cobalt zinc oxide (CoZnO3) (R-3) was studied in DFT (PBEsol), where its largest atomic spin magnetic moment equals 0.667 Bohr magnetons.